GeSi (P4/nmm), at the lattice parameters of PdSi / DFT (LDA) / electronic density of states near the Fermi level (within about 0.4 eV): 0.347 states/eV per atom
In2Ba3O6 (I4/mmm), +2% strain applied along the [110] axis / DFT-r2SCAN / average lateral strain: -0.490 %
TaZr3N4 (Pmm2) / DFT-PBEsol / electronic density of states near the Fermi level (within about 0.2 eV): 0.344 states/eV per atom / G_VRH: 163.5 GPa / E_Hill: 412.2 GPa / Poisson's ratio (Voigt–Reuss–Hill average): 0.261 / vL (polycrystal): 7.367 km s⁻¹ / isotropic aggregate VS: 4.192 km s⁻¹
W2InScN6 (Pm), -2% isotropic strain within the (100) plane / DFT-PBEsol / energy relative to the unstrained structure: 7.354 meV/atom / mean in-plane stress σ∥ (positive = tensile): -4.152 GPa
CaZrHf2O7 (C2) / DFT-HSE06 / calculated minimum direct band gap: 6.305 eV
VCu2AgSe4 (P-42m) / BLYP / lowest optical phonon frequency at Γ (imaginary shown as negative): 47.01 1/cm
Na2LaBiS4 (P2/m), +0.5% uniaxial strain along [100] / DFT-HSE06 / calculated E_gap: 2.6 eV
LuTaO4 (lutetium orthotantalate) (P2/c), +1.6% strain applied along the [010] axis / PET-MAD-S 1.6 (machine-learned potential) (remark: without LO-TO splitting) / highest optical phonon frequency at Γ: 790 1/cm
RuNb2Ti (F-43m), 9 GPa / DFT-HSE06 / electronic density of states near the Fermi level (within about 0.2 eV): 0.810 states/eV per atom / Fermi-surface average of vF: 5.106 10⁵ m/s
Ti2CSi MAX phase, +0.5% isotropic strain within the (0001) plane / HISS (remark: doubtful) / electronic density of states near the Fermi level (within about 0.2 eV): 0.273 states/eV per atom
NiPtBa (Imma) / HISS+SOC / volume per atom: 19 Å³/atom
Ti4GaSn (P-6m2) / PET-OMAD-S (machine-learned potential) (remark: without LO-TO splitting) / highest optical phonon frequency at Γ: 305 1/cm
Sc4SnSe7 (P-3m1) / vdW-DF2 / hole effective mass (harmonic mean over directions): 0.736 m0
AgLiIn2Se4 (I-4), on the lattice of NaLiIn2Se4 / PBEsol+D3 / calculated E_gap: 0.6 eV
ZnMn2Sc3 (P4/mmm) / DFT-PBEsol / mass per unit volume: 5.175 g/cc / average nearest-neighbor distance: 2.760 Å / lattice parameter a: 3.156 Å / c-axis lattice parameter: 9.990 Å / average distance from the Mn site to its 8 nearest neighbors: 2.737 Å
In4GeSb2S (I-42m) / PET-MAD-S 1.6+D3(BJ) (machine-learned potential) / K0: 49 GPa
AlGa2BSb4 (R3m) / DFT-HSE06 / electronic density of states near the Fermi level (within about 0.2 eV): 0.019 states/eV per atom
BTe (P-3m1) / r2SCAN+D3(BJ) / lowest optical phonon frequency at Γ (imaginary shown as negative): 95.25 1/cm / lattice thermal conductivity (κxx + κyy + κzz)/3 at 300 K: 44.85 W m⁻¹ K⁻¹ / κ_lat ⊥ c at 300 K: 66.18 W m⁻¹ K⁻¹
Al2PtBa (R3m) / DFT-r2SCAN / electronic density of states near the Fermi level (within about 0.2 eV): 0.686 states/eV per atom / Fermi-surface average of vF: 3.597 10⁵ m/s / direction-averaged ωp: 3.795 eV / intraband plasma energy for polarisation parallel to the basal plane: 4.124 eV / bare c-axis plasma frequency ωp,c: 3.032 eV / direction-averaged ρλ: 18.73 10⁻¹⁶ Ω m²
Mg3Ir2RhGa3 (P-62m) / DFT-r2SCAN / volume per atom: 15 Å³/atom
beta-Si3N4 (P63/m), +2.25% shear strain between [0001] and [1-100] / DFT-PBEsol / ε(0): 8 [measured: unstrained Si3N4 (β, P63/m): static permittivity 7.9 (ceramic, 298 K)]
Ca2HgNSb (P4/mmm) / DFT-r2SCAN (remark: without LO-TO splitting) / highest optical phonon frequency at Γ: 418 1/cm
ZnPd2V (Fmmm) / PET-OMat-S (machine-learned potential) / volume per atom: 15 Å³/atom
AgSr2Ba2 (P4/mmm) / DFT (LDA) / volume per atom: 48 Å³/atom